Calculated properties

With r2SCAN meta-GGA, we obtain for ThRhP (I4₁md) a density of 10.20 g/cm^3, an E_hull (compound itself excluded from the hull) of 9 meV per atom, a cohesive energy E_c of 6.36 eV/atom and a DOS at the Fermi level of 0.55 per eV per atom. With HSE06 hybrid DFT, we obtain for TiSiSe (I4/mmm) a calculated band gap of 0.00 eV. With r2SCAN meta-GGA, we obtain for DyMgCoNi₃ (R3m) (remark: 4f moments left out) a magnetic moment of 0.38 μB per atom. With r2SCAN+rVV10, we obtain for Nb₃Rh₂Pb₂ (I4/mmm) a calculated band gap of 0.00 eV. Calculations on KAcMo₂O₈ (I4̄) with HSE06 hybrid DFT yield a calculated band gap of 5.17 eV. Calculations on Hf₂Al (101) (I4/mcm) with r2SCAN meta-GGA yield an electron work function of 3.77 eV. With r2SCAN meta-GGA, we obtain for HfO2: monoclinic HfO2 with 3 O added, in charge state −2, structure b6f5c7 a total energy change from the initial state of -0.59 eV. Calculations on Al2O3: α-Al2O3 with 1 Al and 1 H added, in charge state +2, structure a1f9c6 with our DFT code (PBEsol) yield a total energy change from the initial state of 1.36 eV. Calculations on Zr₂BBr₂ (R3̄m) with r2SCAN+D4 yield a formation energy per atom of -1.36 eV/atom. With r2SCAN+rVV10, we obtain for ThCu₂Ge₂ (112) (I4/mmm) an electron work function of 4.40 eV. With HSE06 hybrid DFT, we obtain for BaIn₂Te₄ (Cccm) a calculated E_g^dir of 1.84 eV. Calculations on Si: silicon with 1 As added and 2 Si removed, structure f62747 with our DFT code (PBEsol) yield a total energy change from the initial state of -0.69 eV. With r2SCAN meta-GGA, we obtain for ScIr2B2 (Fddd) a magnetic moment of 0.00 μB per atom. With r2SCAN meta-GGA, we obtain for Al₂H₃F₃ (P1) a formation energy per atom of -1.93 eV/atom. With r2SCAN meta-GGA, we obtain for K₂Pd₆Sb (C2/m) a magnetic moment of 0.00 μB per atom. With r2SCAN meta-GGA, we obtain for Mn₃Ni₄Sb₃ (Imm2) a mean atomic volume of 15.7 Å3/atom. Calculations on LaBiO₂Se (I4mm) with r2SCAN+D4 yield a mean atomic volume of 19.3 Å3/atom. Calculations on cubic zirconium monophosphide with DFT (PBE) yield a density of 5.49 g/cm^3, an E_hull (compound itself excluded from the hull) of 46 meV per atom, a cohesive energy E_c of 6.22 eV/atom and a DOS at the Fermi level of 0.47 per eV per atom. As measured, it has a density of 5.43 g/cm³ (α, X-ray). With HSE (33% exact exchange) defect energies in mass action, we obtain for Zn-doped GaAs (10^20.55 cm⁻³) grown at 900 °C with an anion share of 0.7 (remark: in holes, at the solubility limit) a log10 of the maximum achievable doping in cm⁻³ of 20.21. With r2SCAN+rVV10, we obtain for TbAlCl6 (R-3) a formation energy per atom of -2.21 eV/atom. Calculations on Pd(100)|MgO|NiO|MgO at −0.65% strain with VASP (PBE+U) yield a work function Φ of 3.48 eV, an ordering energy E_ord of 80.4 meV, a stress in the film of -22.6 N/m and a work of separation of 0.679 J m-2. With r2SCAN meta-GGA, we obtain for Heusler LuPt₂In (111) a surface energy γ of 1.28 J m-2. With PET-MAD, on a structure that it relaxed and DFT didn't, we obtain for Re₂Os₂Ir (001) (Cmcm) an E_ads(H) (MLIP relaxation and energy) of -0.71 eV, an E_ads(N) (MLIP relaxation and energy) of -1.23 eV and a hydrogen adsorption energy minus nitrogen adsorption energy with structures relaxed and evaluated by a machine-learning potential of 0.52 eV. With r2SCAN+rVV10, we obtain for Ca₃AuN (Pm3̄m) a magnetic moment of 0.00 μB per atom. With r2SCAN meta-GGA, we obtain for RbSrPd₄ (110) (F4̄3m) a surface energy γ of 0.89 J m-2. With r2SCAN meta-GGA, we obtain for Zr₃Te (I4̄) a mean atomic volume of 23.0 Å3/atom. With HSE06 with charge correction, and PBE+U band edges corrected to HSE06, we obtain for Ca in Ga31In5N36 a defect level (VBM = 0) of 0.6967 eV and a photoluminescence energy of 1.55 eV. With r2SCAN meta-GGA, we obtain for BeZnGa₆As₈ (110) (F4̄3m) (alternate slab termination) a surface energy γ of 0.78 J m-2. Calculations on magnesium thiogallate (P3̄m1) with HSE06+D3 yield a magnetic moment of 0.00 μB per atom. Calculations on LaCo₄B₄ (P4₂/n) (compare: mixture) with PBEsol against the same mixture yield a formation energy with respect to competing phases (PBEsol) of -113 meV per atom. Calculations on BaRu₃C (110) (Pm3̄m) with r2SCAN meta-GGA (remark: perhaps lowered by a distortion) yield a surface energy γ of 0.31 J m-2. With r2SCAN+U, we obtain for bismuth cobaltite (Pnma) (NM calculation) a density of 9.61 g/cm^3.